| Formula | System | Functional | Remark | d(W–Cl) at the transition state for the bond being cleaved [Å] | Magnitude of the TS imaginary frequency with the slab atoms held fixed [1/cm] | q_Bader(ads) at the TS [e] | ΔZPE‡ (forward) [eV] |
|---|---|---|---|---|---|---|---|
| dissociation of adsorbed WO2Cl2 into adsorbed WO2Cl and Cl on W-covered, Si-terminated tetragonal WSi2(112) (18.5 W nm⁻²) | 1.24 nm² cell | rev-vdW-DF2 | the surface itself rearranges; the layer is metastable | 4.35 | 17 | -1.91 | -0.01 |